[transition-state theory on r2SCAN+rVV10] hydrogen-terminated diamond(111), one H atom per top C, etch step (*C)2CH2 + H(g) → (*C)CH3 + *C• (H• breaking the C-C back bond; once the site has reacted with 1 H2), in-plane supercell area: 0.88 nm2 (remark: this method missed its lab check on barriers; semilocal DFT tends to lower or remove radicals' barriers): log10 of the rate in s⁻¹ at which a free site reacts over the barrier with the gas at 1 Torr, 25 °C = -9.6, log10 of the rate in s⁻¹ at which a free site reacts over the barrier with the gas at 1 Torr, 250 °C = -3.3, log10 of the rate in s⁻¹ at which a free site reacts over the barrier with the gas at 1 Torr, 600 °C = 0.1, log10 of the rate coefficient in s⁻¹ for crossing the activation barrier from the adsorbed state, 25 °C = -4.1
[RPBE//rev-vdW-DF2] reaction Si2H6* + Br* → SiH3SiH2* + HBr* on Sc/Si-terminated ScSi(010) (axes c < a < b) (remark: not checked against measurements): reaction energy with each species adsorbed separately = 2.25 eV
[ωB97X-D3(BJ)] the transition state of the gas-phase protolysis Si(CH3)2(NH2)2 + NH3 → Si(CH3)(NH2)3 + CH4, singlet path: r(H–C) for the bond being formed = 1.58 Å, Mayer bond order of the forming H-C bond = 0.37
[rev-vdW-DF2] O in-diffusion at Co/Si-terminated CoSi2(110), oxygen coverage 1.2 nm⁻², from the most favorable site on the surface to the most favorable one at most 2.15 Å beneath it (remark: not checked against measurements; a lower route may have been missed): ZPE-uncorrected overall barrier = 3.23 eV, ΔZPE‡ = -0.02 eV, pre-exponential factor k_0 of the rate coefficient at 300 °C = 5.5e+12 s⁻¹